Computed values

Compound, Space group, Case, Functional, Remark, Result
bare Pnma-NiSi(010) (shortest cell edge along b), -, "surface Ni atom (bonded to 6 Si, and to Co of the adsorbate; 1.4 Å below the adsorbate-free surface's top heavy atom) beside intact adsorbed CoCp(CO)2, at a coverage of 0.89/nm²", RPBE ΔSCF on r2SCAN+rVV10 geometries, "its lab check passed, but had no case like this; the thin slab distorts; the surface is metastable, as it has a lower form; partly dissociated, with a bond stretched by over 18%; a bond of the surface opens", XPS chemical shift of Ni 2p3/2 from the substrate component -0.27 eV
[Co(NH3)3(H2O)3]²⁺ = [Co(NH3)3(OH)]⁺ + 2 H2O + H⁺ (aqueous), -, -, r2SCAN-D4/SMD//B3LYP-D4 with 12 explicit outer waters, the same calculation in ωB97M-V/SMD missed its lab check; the method's mean absolute error on like measurements is 2.6 log units, pKa (25 °C) 9.6
isolated neutral Cl–La diatomic system, -, "lowest-lying state found, rV(r)/(Z_1Z_2) in atomic units", scalar-relativistic r2SCAN, not checked against measurements, screening function Φ(R = 0.6 Å) 0.0405; screening function Φ(R = 0.7 Å) 0.0285; screening function Φ(R = 0.8 Å) 0.0210; screening function Φ(R = 0.9 Å) 0.0158
solid C3H9B3Cl3N3 (SMILES CN1B(Cl)N(C)B(Cl)N(C)B1Cl), -, "molecular crystal, space group P-1, Z = 4 in the primitive cell", rev-vdW-DF2, this method missed its lab check on differences between like compounds; this functional's sublimation energies depend on the pseudopotentials, energy of sublimation in the static-lattice approximation 101.6 kJ/mol; solid-to-gas enthalpy change at 298 K 97.2 kJ/mol; energy required to separate the crystal into isolated molecules frozen at their crystal geometry 102.7 kJ/mol; energy of the gas-phase optimised molecule relative to the isolated molecule in its crystal conformation -1.1 kJ/mol
isolated neutral As–Tl diatomic system, -, "collision treated classically, repulsive wall only, lowest state found, as a function of relative translational energy", scalar-relativistic ωB97M-V, not checked against measurements, diffusion cross section at 100 eV 4.92 Å²; diffusion cross section at 300 eV 3.22 Å²; diffusion cross section at 1000 eV 1.85 Å²; diffusion cross section at 3000 eV 1.02 Å²
zinc-blende GaAs, -, "O–O defect pair (O_As–O_As), charge state +2", r2SCAN meta-GGA, "such values missed their lab check, which had only other elements; one k-point can split like atoms by about 0.3 eV", "initial-state Ga 2p core-level shift ΔE_B with respect to the perfect crystal for the atom at 1.2 Å from the defect centre 1.35 eV; ΔE_B(Ga 2p) relative to the perfect crystal (initial state, mean of 4 atoms 2.8 Å from the defect centre) 0.89 eV; ΔE_B(Ga 2p) relative to the perfect crystal (initial state, mean of 2 atoms 4.9 Å from the defect centre) 0.99 eV"
amorphous ternary oxide containing indium and zinc in a mole ratio of 1 to 3, -, "Zn atom (bonded to 5 O; 3.91 Å from the defect) at an O vacancy holding one H (charge -1; as H on metal; the missing O was bonded to 1 In and 3 Zn; nearest metals In at 1.4 Å, Zn at 1.8 Å, Zn at 2.1 Å, Zn at 2.7 Å and Zn at 3.3 Å)", LAK on r2SCAN geometries, "such values missed their lab check; a learned potential made the glass; it may ionize in a larger cell; metals trap two of the electrons, and in HSE06 such forms are almost never as stable as charge +1", C_Q(⁶⁷Zn) 20.4 MHz
interstitial K in amorphous TaN, -, "relaxation started from the biggest holes in the network, averaged over sites", r2SCAN meta-GGA, a learned potential made the glass, Bader charge of K at rest 0.67 e; atoms-in-molecules (AIM) volume of K at its stable site 14.1 Å3; K magnetic moment at the energy minimum 0.0 μB; d_NN of K at its relaxed site 2.48 Å
a Si dangling bond (backed by three O) near the interface of SiO2 on Si(001) (model 2), -, "2.6 Å into the amorphous SiO2 from interface 1, total charge 0, reaction: Si• + HF → Si-F + H", r2SCAN meta-GGA, "one path at one site in one model; the released atom ends up bonded, not free; the reactants have a lower arrangement; not checked against measurements", E_a (forward) 0.25 eV
coincidence interface of Al(111) with N-terminated TiN(111), -, "domain-matched at 13:12 surface unit cells, 16.1° twist, TiN carrying strains of -1.7% and -1.7%", r2SCAN meta-GGA, not checked against measurements; an idealized interface; the clean interface may be only metastable, W_cl inside Al (interfacial Al layer stays attached) 2.13 J/m²
wurtzite ZnO, P63mc, "Mg–vacancy defect pair (Mg_Zn–V_Zn), charge -1, spin 1/2, about Cs symmetry, nucleus: Zn with 4 O at 1.96 to 1.99 Å, 3.56 Å from the atom with the most spin, mean of 2 alike", HSE06 hybrid DFT, the isotropic part lacks core polarization, ⁶⁷Zn principal hyperfine coupling constant (smallest in magnitude) -0.81 MHz; middle ⁶⁷Zn A-tensor principal value (ordered by magnitude) -1.02 MHz; principal component of A(⁶⁷Zn) with the largest absolute value -1.08 MHz
"monoclinic Hf0.5Zr0.5O2 (P21/c) with Y on 6.25% of its metal sites, 1.56% of its O sites vacant as charge compensation and an extra 1.56% vacant without it", -, "zero external stress, random alloy modelled by one Hf15Zr15Y2O62 SQS", DFT (PBEsol), not checked against measurements, energy relative to the polar orthorhombic Pca2_1 phase -39.0 meV per formula unit
"Mo(110), with half a layer of O in threefold hollows (2×1)", -, "F atom (in C2F3O2; bonded to C; one of 3 alike) of reacted CF3COOH (split into C2F3O2 (on Mo) and H (on Mo)), coverage 0.89 per nm²", RPBE ΔSCF on r2SCAN+rVV10 geometries, not checked against measurements; other products may be lower, F 1s core-level shift (CLS) from F bound to C in gas-phase CF3COOH after conversion to the vacuum scale by adding the adsorbate-free surface's work function -1.45 eV
"amorphous mixed oxide of indium, gallium and zinc in the atomic proportions 5:1:6", -, "Zn atom (bonded to 4 O; 3.33 Å from the defect) at an O vacancy (charge 0; the missing O was bonded to 3 In; nearest metals In at 1.3 Å, In at 2.2 Å, In at 3.0 Å, Zn at 3.3 Å and In at 3.3 Å)", HSE06 on r2SCAN geometries, such values missed their lab check; a learned potential made the glass; includes a lasting rearrangement of the glass, C_Q(⁶⁷Zn) 25.7 MHz
"HF adsorbed on chlorinated monoclinic HfO2(-111), with 2.3 terminal Cl and 6.9 bridging Cl per nm²", -, "coverage 0.76 per nm², intact", r2SCAN+rVV10, "not checked against measurements; at best metastable, as a reacted form is lower in r2SCAN+rVV10", ΔE_ads (negative means binding) -0.38 eV
Si3N4, P63/m, "β-Si3N4-type lattice, compressed along [10-10], other strains unconstrained", DFT (PBEsol), not checked against measurements, theoretical compressive strength at the first true-stress peak 25.4 GPa; nominal compressive strain at the stress maximum 11 %
[Zn(C3H4N2)(H2O)5]²⁺ + C3H4N2 ⇌ [Zn(C3H4N2)2(H2O)4]²⁺ + H2O in water, -, "ligand, in any protonation state: imidazole", ωB97M-V/SMD//B3LYP-D4 with 12 explicit outer waters, this method missed its lab check; the method's mean absolute error on like measurements is 1.8 log units, log₁₀ K_bind (25 °C) 3.9; ΔG° of reaction at 25 °C -22.3 kJ/mol
"Ca/O co-substituted wurtzite Al0.67Sc0.33N (2.08% of cation sites Ca, 2.08% of anion sites O)", -, "zero stress, one Al31Sc16CaN47O special quasirandom structure (SQS), single-domain", DFT-LDA, not checked against measurements, "e33 piezoelectric coefficient 3.05 C/m2; e31 piezoelectric coefficient -0.82 C/m2; e15 piezoelectric coefficient -0.27 C/m2; effective thin-film piezoelectric coefficient e31,f -3.28 C/m2"
Si vacancy with added 3 H near the interface of SiO2 on the polar faces of 4H-SiC, -, "Si-face (0001) 4H-SiC under study at interface 1 with SiO2, defect depth 3.2 Å in the 4H-SiC", HSE06 hybrid DFT, one site in one model; not checked against measurements, binding energy (positive if bound) relative to 3 separate atoms of interstitial H 7.0 Å into the 4H-SiC (Fermi level at the CBM of 4H-SiC) 7.36 eV
"amorphous mixed oxide of indium, gallium and zinc in the atomic proportions 3:1:2", -, "O atom (bonded to 2 In, 1 Ga and 1 Zn at 1.92 to 2.12 Å), quenched structure 7, no defects", HSE06 on r2SCAN geometries, such values missed their lab check; a learned potential made the glass, ¹⁷O quadrupolar coupling constant C_Q -1.02 MHz
formation of surface-bound ethylcyclopentadienyl and SiCl2 from adsorbed cyclo[C(CH2CH3)(SiCl2)CHCHCHCH] on the Si termination of CoSi2(111), -, -, harmonic transition-state theory on rev-vdW-DF2, this method missed its lab check on barriers, "log10 of the forward rate constant in s⁻¹ at 200 °C 6.1; log10 of the forward rate constant in s⁻¹ at 300 °C 7.5; log10 of the forward rate constant in s⁻¹ at 400 °C 8.5; common logarithm of the rate constant of the back reaction in s⁻¹ per site, at 300 °C and unit coverages 4.0"
"free-standing Hf0.5Zr0.5O2 slab (parent phase: monoclinic P21/c, orientation: (100), cation layers: 7)", -, "bare, with alternating planes of hafnium and zirconium", r2SCAN+rVV10, not checked against measurements, interlayer spacing between cation layers 1 and 2 (numbered from the surface with the higher vacuum level) 2.202 Å; interlayer spacing between cation layers 2 and 3 (numbered from the surface with the higher vacuum level) 2.797 Å; interlayer spacing between cation layers 3 and 4 (numbered from the surface with the higher vacuum level) 2.246 Å; interlayer spacing between cation layers 4 and 5 (numbered from the surface with the higher vacuum level) 2.791 Å; interlayer spacing between cation layers 5 and 6 (numbered from the surface with the higher vacuum level) 2.219 Å; interlayer spacing between cation layers 6 and 7 (numbered from the surface with the higher vacuum level) 2.736 Å
W(110) (clean surface), -, "H2 adsorbed on a full inhibitor layer of butanethiol (bound by BuSH → C4H9* + S* + ½ H2; 2.7 per nm²), A = 1.48 nm² per cell", transition-state theory on rev-vdW-DF2//r2SCAN+rVV10, r2SCAN+rVV10 missed its lab check on layers' densities and losses, "150 °C rate constant for desorption as the intact molecule, as log10(k/s⁻¹) 12.2; 250 °C rate constant for desorption as the intact molecule, as log10(k/s⁻¹) 12.2; 350 °C rate constant for desorption as the intact molecule, as log10(k/s⁻¹) 12.2; 450 °C rate constant for desorption as the intact molecule, as log10(k/s⁻¹) 12.1"
amorphous ternary oxide containing gallium and zinc in a mole ratio of 1 to 5, -, "O atom (bonded to 4 Zn; 2.83 Å from the defect) at an O vacancy holding one H (charge -1; as H on metal; the missing O was bonded to 4 Zn; nearest metals Zn at 1.7 Å, Zn at 2.1 Å, Zn at 2.2 Å, Zn at 2.7 Å and Ga at 3.1 Å)", r2SCAN meta-GGA, "such values missed their lab check; a learned potential made the glass; it may ionize in a larger cell; metals trap two of the electrons, and in HSE06 such forms are almost never as stable as charge +1", ¹⁷O quadrupolar coupling constant C_Q 4.89 MHz; EFG asymmetry parameter η 0.10
dissociation of an isolated BHBr molecule into BBr and H⁻ upon capture of a free electron, -, -, CCSD(T)//ωB97X-D3(BJ), not checked against measurements, thermochemical threshold E_th(0 K) 1.94 eV
bare Ru(0001), -, "ordered monolayer of the thiol C11H25NS (R-SH → RS* + ½ H2, R = 11-aminoundecyl), 5.29 molecules per nm², 1 per cell", rev-vdW-DF2, -, number of gauche defects in the chains 0 per cell; average number of bonds to the surface 3 per molecule; mean S_ads–Ru_surf bond length 2.35 Å
"aqueous conversion of [As(HO2)3(OH)3]⁻ (octahedral, singlet, ligand bound by 3 O, protonated at O ×3) to [AsO(HO2)3(OH)]⁻ (trigonal bipyramidal, singlet, ligand bound by 3 O, protonated at O ×3)", -, "balanced by liquid water; ligand, in any protonation state: peroxide", LC-ωPBE-D3(BJ)/SMD//B3LYP-D4 with no outer waters, not checked against measurements, "standard Gibbs energy change (ΔG°, 25 °C) 3.0 kJ/mol"
low-density a-InGaZnO4 model with ρ = 5.53 g·cm⁻³, -, "O atom (of a hydroxyl; neighbours Zn at 1.97 Å (which has 4 O), In at 2.19 Å (5 O), In at 2.43 Å (4 O); H at 0.981 Å; 0.98 Å from the defect) at interstitial H (charge -1; as a hydroxyl; nearest metals Zn at 2.4 Å, In at 2.5 Å, In at 2.5 Å, In at 2.6 Å and Ga at 2.9 Å)", LAK on r2SCAN geometries, "such values missed their lab check; a learned potential made the glass; it may ionize in a larger cell; metals trap two of the electrons, and in HSE06 such forms are almost never as stable as charge +1; the sign means little, as η is near 1", ¹⁷O quadrupolar coupling constant C_Q -5.13 MHz; EFG asymmetry parameter η 0.77
gas-phase protolysis Ni(CH2CHCH2)Cp + HI → NiCpI + CH3CHCH2, -, -, ωB97M-V//ωB97X-D3(BJ), -, "κ_Eck (highest-energy TS, triplet channel, 100 °C) 1; κ_Eck (highest-energy TS, triplet channel, 200 °C) 1; κ_Eck (highest-energy TS, triplet channel, 300 °C) 1; κ_Eck (highest-energy TS, triplet channel, 400 °C) 1"
alpha-GeTe, R3m, Cl on Te's site, r2SCAN+rVV10, -, "shortest Cl–Ge bond length, q = +1 2.57 Å; Cl off-site displacement, q = +1 0.36 Å"
an O vacancy near the interface of amorphous Hf0.5Zr0.5O2 on amorphous SiO2, -, "3.1 Å into the amorphous SiO2 from interface 1, at a site bonded to 2 Si", r2SCAN meta-GGA, one site in one model; a metastable level in HSE06; a nearby site is lower; a lower state of another sort isn't counted; not converged with the cell's size; the same calculation in HSE06 missed its lab check, (+2/+1) charge transition level above the a-Hf0.5Zr0.5O2 VBM 2.64 eV
AuCu3, Pm-3m, "slip by 1/2[1-10] on (111), interlayer gap 2.19 Å at the cut, equibiaxial compressive strain of 2% within the slip plane", r2SCAN meta-GGA, -, "length of the slip vector, b 2.588 Å"